Simulation summary

Sc4ZrCu5 (space group P4/mmm), (110) facet, film 9.0 angstroms in thickness / MACE-MPA-0 (machine-learned potential) / surface energy σ 1.20 J m⁻²
Mg2AgAlS4 (space group I-42m), (100) facet, film 11.3 angstroms in thickness / MACE-MPA-0 (machine-learned potential) / surface energy σ 0.83 J m⁻²
MgAg2TeSe4 (space group Imma), (110) facet, film 8.3 angstroms in thickness / HSE06 hybrid DFT (remark: doubtful: it includes the strain energy of another functional's geometry) / surface energy σ 0.22 J m⁻²
GdAg2 (space group I4/mmm), (001) surface, 13.9 Å film / r2SCAN meta-GGA / surface energy σ 1.20 J m⁻²
MnIr2Ni6 (space group P-1), (001) surface, 10.8 Å film / DFT-LDA (remark: not the ground state; doubtful: it includes the strain energy of another functional's geometry) / surface energy σ 3.21 J m⁻²
AuAsTe (space group Cm), (010) surface, 6.0 Å film / DFT (PBEsol) / surface energy σ 0.46 J m⁻²
HfGe2 (space group P6222), (0001) surface, 21.0 Å film / HSEsol (remark: doubtful: it includes the strain energy of another functional's geometry) / surface energy σ 1.90 J m⁻²
PtSnSe (space group Pca21), (100) surface, 9.4 Å film / HSE06 hybrid DFT (remark: doubtful: it includes the strain energy of another functional's geometry) / surface energy σ 1.00 J m⁻²
Sc3Ga4Ge2 (space group P-62m), (10-10) surface, 11.9 Å film / HSE12 (remark: doubtful: it includes the strain energy of another functional's geometry) / surface energy σ 0.93 J m⁻²
NaBeP (space group P6_3/mmc), (11-20) facet, film 7.3 angstroms in thickness / DFT (PBEsol) / surface energy σ 1.04 J m⁻²
TaRh2Al (space group I4/mmm), (100) facet, film 6.1 angstroms in thickness / r2SCAN meta-GGA / surface energy σ 2.53 J m⁻²
IrPt3Sb8 (space group R-3), (0001) facet, film 7.5 angstroms in thickness / MACE-MPA-0 (machine-learned potential) / surface energy σ 0.87 J m⁻²
Cd3S2Te (space group Imm2), (100) facet, film 4.3 angstroms in thickness / r2SCAN meta-GGA / surface energy σ 0.30 J m⁻²
Ti2Ni2GeSi (space group Pmc2_1), (010) facet, film 14.0 angstroms in thickness / r2SCAN meta-GGA / surface energy σ 2.47 J m⁻²
Rb2TiF5 (space group Immm), (010) facet, film 6.3 angstroms in thickness / PBEsol+SOC (remark: doubtful: it includes the strain energy of another functional's geometry) / surface energy σ 0.43 J m⁻²
Ti3Al (space group P63/mmc), (10-11) surface, 16.8 Å film / EAM (force field) / surface energy σ 1.55 J m⁻²